Simulation summary

We ran DFT-r2SCAN on the (010) surface of AlBN2 (space group Cm) (5.3 Å film) and found that its EA is 2.78 eV. When the (11-20) surface of YAlO3 (space group R-3c) (10.5 Å film) is calculated with DFT-PBEsol, the EA is 2.48 eV. We ran DFT-PBEsol on a (100)-oriented surface of magnesium metasilicate (space group C2/m) (thickness t = 5.2 Å) and found that its EA is 3.45 eV. When a (11-20)-oriented surface of MgHgZnTe3 (space group P3m1) (thickness t = 4.5 Å) is calculated with DFT-r2SCAN, the EA is 3.24 eV. When a (100)-oriented surface of tetragonal zirconia (thickness t = 7.2 Å) is calculated with RPBE, the EA is 2.54 eV. Experimentally, ZrO2 (phase not stated) has an electron affinity of 2.07 eV. When the neutral V_O defect in a sheet of lithium hydroxide (24-atom simulation cell) is calculated with DFT-r2SCAN (remark: doubtful), the EA is 1.18 eV. When a nanosheet of boron phosphide (space group P-6m2) (number of layers: 2) is calculated with HSE06@PBE (remark: doubtful), the EA is 4.34 eV. When a nanosheet of InSbSTe2 (space group R3m) (1 ML) is calculated with HSE06@PBE (remark: doubtful), the EA is 4.69 eV. We ran optB88-vdW on the (001) surface of orthorhombic CaCl2 (space group Pnnm) (6.2 Å film) and found that its EA is 1.64 eV. When a (100)-oriented surface of Ag2CeYSe4 (space group C2/m) (thickness t = 18.5 Å) is calculated with PBE0, the EA is 2.87 eV. We ran DFT (LDA) on a nanosheet of tungsten difluoride dioxide (space group Cmcm) (number of layers: 3) and found that its EA is 6.53 eV. We ran DFT-PBE on a (10-10)-oriented surface of hexagonal diamond silicon (space group P63/mmc) (6.7 Å slab, dangling bonds saturated with H) and found that its EA is 3.65 eV. We ran DFT-PBE on the (110) surface of zinc-blende SiGe (space group F-43m) (4.0 Å film, hydrogen-capped) and found that its EA is 2.89 eV. When a (11-20)-oriented surface of InGaAsBi (space group R3m) (thickness t = 13.2 Å) is calculated with DFT-PBEsol, the EA is 4.11 eV. When a nanosheet of WMoS3O is calculated with TPSS (remark: doubtful), the EA is 4.34 eV. When a (001)-oriented surface of Ge2Si3 (space group C2/m) (10.6 Å slab, dangling bonds saturated with H) is calculated with DFT (LDA), the EA is 3.53 eV. We ran optB88-vdW on a sheet of Ge2SSe (space group Pmc21) (3 layers) (remark: doubtful) and found that its EA is 3.70 eV. We ran WC on a sheet of W2MoS6 (space group Cm) (3 layers) (remark: doubtful) and found that its EA is 4.12 eV. We ran DFT-HSE06 on a (11-20)-oriented surface of Al2NP (space group P3m1) (thickness t = 6.9 Å) and found that its EA is 3.39 eV. When a (110)-oriented surface of SnSiO4 (space group C2221) (thickness t = 15.4 Å) is calculated with DFT-HSE06, the EA is 5.14 eV. When a (11-20)-oriented surface of InGaP2 (space group P3m1) (thickness t = 8.0 Å) is calculated with DFT-PBEsol, the EA is 3.81 eV. We ran DFT-PBE on the (001) surface of GeSi3 (space group P2/m) (20.1 Å film, hydrogen-capped) and found that its EA is 3.59 eV. We ran DFT-PBEsol on a (010)-oriented surface of BaSeS (space group Cc) (thickness t = 7.2 Å) and found that its EA is 2.65 eV. We ran PBE+D3(BJ) on a (10-10) film of CdSe (about 15 Å thick, with S for the outermost Se) and found that its EA is 4.67 eV.